Calculated properties

r²SCAN predicts that the point defect K_Sr in Ga10PdSr2 [I4/mmm, tetragonal] (1 out of 4) has a lattice constant a of 4.387 Å, a lattice constant c of 27.03 Å, a mean distance from the doped site to its 16 nearest neighbours of 3.411 Å and a change in volume per atom of 0.314 %.